First-principles data

Formula & Space group & System & Method & Result \\
\hline
orthorhombic BaRhZn$_3$ intermetallic & Imma, #74 & (010) face & r2SCAN+rVV10 & work function φ 2.64 eV \\
trigonal MoCl$_3$ (molybdenum trichloride) & P-31c, #163 & - & r2SCAN+U+rVV10 & modulus of rigidity (G) 11 GPa; tensile modulus 28 GPa \\